1. RuF4 adsorbed on the Al/Ru termination of RuAl(110): detailed balance with unit sticking on RPBE//rev-vdW-DF2 (remark: the same calculation in rev-vdW-DF2 missed its lab check on binding energies; some starts fell apart, so it may be short-lived) log₁₀ of the desorption rate coefficient in s⁻¹ at 200 °C -19.0, log₁₀ of the desorption rate coefficient in s⁻¹ at 300 °C -12.4, log₁₀ of the desorption rate coefficient in s⁻¹ at 400 °C -7.9